First-principles data

atomic Cl adsorbed on Al/Sc-terminated Al3Sc(111) precovered with 8.6 Cl per nm², 1.16 nm² cell; rev-vdW-DF2; q$_{Bader}$(ads) -0.77 e; adsorption-induced work function shift Δφ 0.01 eV; highest adsorbate normal-mode frequency (harmonic approximation) 253 cm^-1
Mo(CO)6 adsorbate on dimerized Si0.5Ge0.5(100), 2×1 reconstruction, every dimer atom carrying exactly one Cl, molecularly adsorbed at 0.82 per nm²; r²SCAN+rVV10 (remark: one random arrangement of the alloy); total Bader charge summed over the adsorbate atoms, net of nuclear charge -0.04 e; vacuum level shift upon adsorption -0.04 eV
Ti(NMe2)4 adsorbed on AlN(0001), with NH2 on three in four of the top Al atoms and NH3 on the rest, coverage 1.00 per nm², intact; r²SCAN+rVV10 (remark: the slab has an unscreened polarization field); total Bader charge summed over the adsorbate atoms, net of nuclear charge -0.01 e; vacuum level shift upon adsorption -0.06 eV
CHCHCO(ads) on Rh(211); rev-vdW-DF2; q$_{Bader}$(ads) -0.57 e; Δφ on adsorption at 1.07 nm² per adsorbate -0.25 eV; highest adsorbate normal-mode frequency (harmonic approximation) 2999 cm^-1
N(CH$_3$)$_2$_ad on the NiAl(110) facet terminated by both Al and Ni and already bearing Cl adatoms at an areal density of 7.5 nm⁻², 0.94 nm² cell; rev-vdW-DF2; q$_{Bader}$(ads) -0.78 e; adsorption-induced work function shift Δφ -0.52 eV; highest adsorbate normal-mode frequency (harmonic approximation) 3146 cm^-1
CCHC(CC)CHCHCC on O-precovered Ru(0001) (7.9 O/nm²), 1.02 nm² cell; rev-vdW-DF2; q$_{Bader}$(ads) -1.26 e; adsorption-induced work function shift Δφ -1.10 eV; highest adsorbate normal-mode frequency (harmonic approximation) 3066 cm^-1
AlMeCl2 adsorbed on hydroxylated α-Al2O3(0001), with 15.3 bridging OH per nm², coverage 0.73 per nm², intact; r²SCAN+rVV10; total Bader charge summed over the adsorbate atoms, net of nuclear charge 0.05 e; vacuum level shift upon adsorption 1.08 eV
HF adsorbed on hydroxylated monoclinic HfO2(001), with 7.6 bridging OH per nm², coverage 0.95 per nm², intact; r²SCAN+rVV10 (remark: at best metastable, as a reacted form is lower in r2SCAN+rVV10); total Bader charge summed over the adsorbate atoms, net of nuclear charge -0.06 e; vacuum level shift upon adsorption -0.05 eV